DFT-PBE run on titanium monosilicide (TiSi) (Cmmm, orthorhombic), (100) slab, 5.4 Å thick film finished: work function = 3.90 eV
EAM (force field) run on AgCu₆ (C2/m, monoclinic) finished: bulk modulus = 141 GPa
revPBE+D3(BJ) run on villiaumite (sodium fluoride), (001) slab, 11.6 Å thick film finished: surface energy = 0.60 J/m²
rSCAN run on 3C-silver, lithium substitutional (LiAg), doped with 12.5% lithium finished: density of states within about 0.4 eV of the Fermi level = 0.282 states/eV per atom
DFT-PBEsol run on ordered Hf₀.₇₅Zr₀.₂₅O₂ (I4̄2m, tetragonal), substitutional vanadium on the hafnium site (site 2 of 2), 1 out of 6 finished: calculated widest gap near the Fermi level = 2.175 eV, calculated gap between filled and empty levels = 0.000 eV
DFT-PBE run on TaW₂Mo₂N₅ (P6̄m2, hexagonal), substitutional carbon on the nitrogen site (CN) (next to 6 W), doped with 5% carbon finished: lattice constant a = 2.894 Å, lattice constant c = 14.36 Å, mean distance from the doped site to its 6 nearest neighbours = 2.193 Å, change in volume per atom = 0.051 %
DFT-PBEsol run on MoSeTe, free-standing 2D crystal (remark: doubtful) finished: electron affinity = 3.83 eV
optB88-vdW run on zinc-blende mercury telluride, (110) slab, 9.4 Å thick film finished: ionization potential = 5.19 eV [experiment: HgTe (F-43m): ionisation energy 5.5 eV (photoelectric threshold)]
DFT (LDA) run on ordered PtGe₀.₅Si₀.₅ (Pmn2₁, orthorhombic), (100) slab, 7.2 Å thick film finished: work function = 5.06 eV
DFT-PBE run on B₄PN₃ (P4̄3m, cubic) finished: volume = 7.4 Å³ per atom
B3LYP run on Rb₂CaSnCl₆ (R3, rhombohedral) finished: calculated widest gap near the Fermi level = 5.032 eV, calculated gap between filled and empty levels = 5.032 eV
DFT-PBEsol run on HfGe2Si3N8 (Pm) finished: energy of formation = -0.81 eV per atom